formula; case; theory; remark; harmonic normal-mode frequency [cm^-1]
α-cristobalite SiO2(101) with 4.9 single silanols per nm²; "band of the bend of OH bonded to Si (mixed with the Si-O stretch of OH bonded to Si; motion of the slab's own bonds; one mode per cell) at the reacting site before the step O-SiMe3* + SiH(NMe2)3 → O-SiH(NMe2)2* + SiMe3(NMe2) (earlier: SiMe3(NMe2) binds at O-H and loses NMe2 as HNMe2), 1.6 nm² cell"; r²SCAN+rVV10; such values missed their lab check in r2SCAN+rVV10; 980